crystal & symmetry & system & functional & remark & result \\
\hline
amorphous Ta2O5 with 4.7 OH/nm² & - & reaction O-H* + MoCl5 → O-MoCl4* + HCl at a full inhibitor layer of ethanol (bound by EtOH + OH* → C2H5O* + H2O; 4.7 per nm²), less one molecule per cell,, 1.27 nm² cell & HSE06-D3(BJ)//r²SCAN+rVV10 & not checked against measurements; a surface atom is drawn up, over an unknown barrier; one patch of a glass that a learned potential made; the slab has a lower form & energy of the adsorbed products relative to the separated reactants -1.69 eV; reaction energy from the separated reactants to the separated products -1.40 eV \\
gas-phase reaction InMe(OMe)2 → In(OMe)2 + Me & - & - & a collision-limit estimate on r²SCAN-D4//PBE0-D3(BJ) & not checked against measurements & log10 of an upper bound on the high-pressure rate constant in s⁻¹ at 200 °C -7.2; log10 of an upper bound on the high-pressure rate constant in s⁻¹ at 300 °C -2.9; log10 of an upper bound on the high-pressure rate constant in s⁻¹ at 400 °C 0.1 \\
NiAl (nickel monoaluminide) & #221 & isolated [100] wire in vacuum, 0.56 nm in diameter,, 6 atoms per repeat, as Al3Ni3, 300 K, current along the wire & DFT-r2SCAN & not checked against measurements; magnetic here, unlike the bulk, perhaps spuriously; functionals differ widely on its moments; its moments gain little, and may vanish with more k-points & ballistic conductance at E − EF = -0.2 eV 4.29 G₀; ballistic conductance at E − EF = -0.1 eV 3.62 G₀; ballistic conductance at E − EF = +0.1 eV 3.61 G₀; ballistic conductance at E − EF = +0.2 eV 3.49 G₀ \\
a-Al2O3 with F coverage of 7.2 nm⁻² & - & C atom (bonded to 3 H and C; C-C 1.53 Å) of intact adsorbed AlEt3, coverage 0.90 per nm² & r²SCAN ΔSCF on r²SCAN+rVV10 geometries & not checked against measurements; one small patch, and a learned potential made the glass; the surface is metastable, as it has a lower form; partly dissociated, with a bond stretched by over 18%; a bond of the surface opens & EB(C 1s) − EB(C 1s of C bonded to 3 H and C in gaseous AlEt3) 0.62 eV; initial-state part of the C 1s shift (relative to C bonded to 3 H and C in gaseous AlEt3) 1.33 eV; final-state (screening) part of the C 1s shift (relative to C bonded to 3 H and C in gaseous AlEt3) -0.71 eV \\
ligand substitution in aqueous medium according to [Cu(H2O)4]⁺ + C2H4NO2⁻ → [Cu(C2H4NO2)(H2O)] + 3 H2O & - & ligand, in any protonation state: glycinate & r²SCAN-D4/SMD//B3LYP-D4 with no outer waters & the same calculation in ωB97M-V/SMD missed its lab check; the method's mean absolute error on like measurements is 8.8 log units & common logarithm of the equilibrium binding constant at 25 °C 13.1 \\
adsorbed Hf(NH2)(HI)I3 on Hf/N-terminated HfN(100) & - & - & rev-vdW-DF2 & the program warned about an electronic state & shortest Hf–N bond length between adsorbate and surface 2.18 angstrom; shortest Hf(adsorbate)–Hf(surface) bond length 3.17 angstrom; shortest I–Hf bond length between adsorbate and surface 2.96 angstrom; shortest N–Hf bond length between adsorbate and surface 2.25 angstrom; length of the longest Hf-I bond within the adsorbed species 3.26 angstrom; I–H bond length in the adsorbate 1.64 angstrom \\
SiO2(101) surface in the α-cristobalite phase with a silanol number of 4.9 OH/nm² (single silanols) & - & etch step (*O)3SiH + HF(g) + H2O(g) → (*O)3SiF + H2(g) + H2O(g) (HF replacing H, with H2O as the proton's relay), 1.63 nm² cell & rev-vdW-DF2//r²SCAN+rVV10 & not checked against measurements & energy of co-adsorption of both molecules prior to reaction (exothermic negative) -1.29 eV; reaction energy from separated reactants to separated products -1.36 eV; reaction energy from separated reactants to adsorbed products -2.08 eV; energy change on desorption of both gaseous product molecules 0.73 eV \\
reaction Ta((CH3)3CN)(N(CH3)2)3* + H* → Ta((CH3)3CN)(N(CH3)2)2* + HN(CH3)2* on Al-terminated Al3Ta(110) & - & - & optB88-vdW//rev-vdW-DF2 & this method puts whole depositions too far uphill & energy of reaction with all species adsorbed separately -0.53 eV \\
fragmentation of surface-bound CH2CC into surface-bound CH2 and C2 on the Si-terminated (021) plane of C49-type TiSi2 (a shortest, b longest) & - & - & harmonic transition-state theory on r²SCAN+rVV10//rev-vdW-DF2 & the same calculation in rev-vdW-DF2 missed its lab check on barriers & 200 °C forward rate constant, log10(k/s⁻¹) -0.3; 300 °C forward rate constant, log10(k/s⁻¹) 2.0; 400 °C forward rate constant, log10(k/s⁻¹) 3.5; log₁₀(k_−1/s⁻¹), reverse step, per site with θ = 1 for each reacting adsorbate, T = 300 °C 4.1 \\
monoclinic HfO2 & P21/c & N on O's site, on the O site with 3 Hf neighbours at a mean 2.08 Å, net spin 1 μB at charge +4 and 0 μB at charge +3, in a metastable form at charge +3 & DFT-HSE06 & it has rearranged away from the named sites; one charge is never the lowest (negative U); the host also self-traps holes; such energies were too low in their lab check & optical ionization energy (vertical) for hole detrapping from charge +4 3.44 eV \\
h-boron nitride & #194 & C atom occupying a N lattice site, at the measured lattice, charge 0, spin 1/2, about D3h symmetry, nucleus: B with 3 N at 1.44 to 1.46 Å, 2.9 Å from the atom with the most spin, mean of 3 alike & r²SCAN on HSE06 geometries & - & ¹¹B quadrupolar coupling constant CQ 3.79 MHz; net spin within the atom's Voronoi cell 0.008 electrons \\
amorphous InZnO_x (In/Zn = 1/1) & - & O atom (bonded to 3 In and 1 Zn; 3.39 Å from the defect) at interstitial H (charge -1; as a hydroxyl; nearest metals In at 2.6 Å, In at 2.6 Å, Zn at 2.7 Å, In at 2.7 Å and In at 2.9 Å) & LAK on r²SCAN geometries & such values missed their lab check; a learned potential made the glass; it may ionize in a larger cell; metals trap two of the electrons, and in HSE06 such forms are almost never as stable as charge +1 & electric quadrupole coupling constant C_Q of the O-17 nucleus 2.01 MHz \\